Calculations on PtCu (Pmmn) with GGA-PBE (remark: doubtful: it includes the strain energy of another functional's geometry) yield an E$_f$ of -0.06 eV per atom. With GGA-PBEsol, we obtain for Li8Se3S (Pm-3m) an E$_f$ of -1.28 eV per atom. With GGA-PBEsol, we obtain for ZrHfC2 (P-6m2) an E$_f$ of -0.81 eV per atom. With GGA-PBE, we obtain for TiO2 (Pnma) (remark: doubtful: it includes the strain energy of another functional's geometry) an E$_f$ of -3.04 eV per atom. When TiO2 (phase not stated) is measured, the formation enthalpy is -944.7 kJ/mol (298 K). Calculations on VNbCN (R3m, no. 160) with PET-OMat-S (machine-learned potential) yield an E$_f$ of -0.74 eV per atom. With PET-OMAD-S (machine-learned potential), we obtain for RuB$_2$ (Fddd, no. 70) an E$_f$ of -0.20 eV per atom. Calculations on TiAl (P-3m1, no. 164) with PW91 yield an E$_f$ of -0.16 eV per atom. In experiments on TiAl (P4/mmm), the formation enthalpy is -72.8 kJ/mol, or -0.3773 eV/atom (298 K). With GGA-PBEsol, we obtain for MgZnO$_2$ (I4$_1$/amd, no. 141) an E$_f$ of -2.11 eV per atom.